HF attack on an In(NH2)2(NH3)-NHIn(NH2)2(NH3) cluster representing InN with In–N bond rupture in aqueous medium, 3 additional explicit H₂O, etchant at 1 mol L⁻¹, path starting with binding of the new group at the metal center
functional: PBE0-D3(BJ)/SMD//B3LYP-D4
remark: this method missed its lab check; includes the metal's uptake of water; the metal may hold too few waters; forms with a further bridge, which can be much lower, were left out
Gibbs energy of the reactant complex relative to the separated reactants (25 °C): -221.1 kJ/mol
Gibbs energy of the first transition state relative to the separated reactants (In-F forms, 25 °C): -196.6 kJ/mol
Gibbs energy of the intermediate relative to the separated reactants (with the bond whole and a new group other than water on the metal, 25 °C): -217.9 kJ/mol
Gibbs energy of the second transition state relative to the separated reactants (In-N breaks, 25 °C): -168.4 kJ/mol
Gibbs energy of the product complex relative to the separated reactants (25 °C): -196.7 kJ/mol

aqueous HO2⁻ oxidizing the Si-Si bond of the silicon model cluster SiH3-SiH3, 4 extra explicit H2O, [etchant] = 1 M, multistep oxidation pathway
functional: PBE0-D3(BJ)/SMD//B3LYP-D4
remark: this method missed its lab check
Gibbs energy of the reactant complex relative to the separated reactants (25 °C): 23.2 kJ/mol
Gibbs energy of the first transition state relative to the separated reactants (Si-O forms, 25 °C): 34.3 kJ/mol
Gibbs energy of the intermediate relative to the separated reactants (adduct, 25 °C): 26.2 kJ/mol
Gibbs energy of the second transition state relative to the separated reactants (Si-O forms, Si-Si breaks, O-O breaks and H transfer, 25 °C): 51.1 kJ/mol
Gibbs energy of the product complex relative to the separated reactants (25 °C): -482.4 kJ/mol

HF attack on a Si(GeH3)(OH)2-GeH3 cluster representing SiGe with Si–Ge bond rupture in aqueous medium, associative pathway, 2 additional explicit waters, etchant concentration 1 mol/L
functional: ωB97M-V/C-PCM//B3LYP-D4
remark: this method missed its lab check
Gibbs energy of the reactant complex relative to the separated reactants (25 °C): 23.2 kJ/mol
Gibbs energy of the first transition state relative to the separated reactants (Si-F forms and 2 H transfers, 25 °C): 69.5 kJ/mol
Gibbs energy of the first intermediate relative to the separated reactants (adduct, 25 °C): 59.4 kJ/mol
Gibbs energy of the second transition state relative to the separated reactants (Si-Ge breaks, 25 °C): 75.4 kJ/mol
Gibbs energy of the second intermediate relative to the separated reactants (with the bond broken and a new group on the center, 25 °C): 68.1 kJ/mol
Gibbs energy of the product complex relative to the separated reactants (25 °C): -94.5 kJ/mol

the aqueous cleavage of the Si-H bond of Si(SiH3)3-H (a cluster model of silicon) by OH⁻, 6 further explicit waters, etchant at 1 mol/L, associative path
functional: PBE0-D3(BJ)/SMD//B3LYP-D4
remark: this method missed its lab check
Gibbs energy of the reactant complex relative to the separated reactants (25 °C): 28.2 kJ/mol
Gibbs energy of the first transition state relative to the separated reactants (Si-O forms, 25 °C): 56.6 kJ/mol
Gibbs energy of the intermediate relative to the separated reactants (adduct, 25 °C): 41.0 kJ/mol
Gibbs energy of the second transition state relative to the separated reactants (Si-H breaks and H transfer, 25 °C): 77.8 kJ/mol
Gibbs energy of the product complex relative to the separated reactants (25 °C): -45.9 kJ/mol